Calculated properties

Compound  Space group  Functional  Calculated band gap [eV]
PdSnS<sub>4</sub>  C2/m  DFT-LDA  0.29